When substitutional rhenium on the silicon site in β-Si3N4 (charge +1, spin 1, about Cs symmetry, nucleus: Re with 4 N at 1.85 to 1.94 Å, part of the defect and with the most spin) is calculated with HSE06 (remark: transition-metal guests' couplings missed their lab check; the orbital term is left out, and may be large), the axial ¹⁸⁷Re hyperfine coupling b (A∥ = a + 2b) is 72.1 MHz.